Computed values

Compound	Symmetry	Case	Theory	Remark	A_iso(¹³⁹La) [MHz]	¹³⁹La dipolar hyperfine term A_dip (A∥ = A_iso + 2A_dip) [MHz]
hexagonal La2O3	P-3m1, #164	Sn_La center, charge 0, spin 1/2, about C3v symmetry, nucleus: La with 7 O at 2.35 to 2.71 Å, 3.63 Å from the atom with the most spin, mean of 3 alike	PBEsol on HSE06 geometries	this charge is never the stable one; the isotropic part lacks core polarization	12.7	0.61